First-principles data

rhombohedral Pb₈S₃SeTe₄ [R3̄m] was studied in r2SCAN+rVV10, where its hole eff. mass (directional harmonic avg.) equals 0.116 mₑ.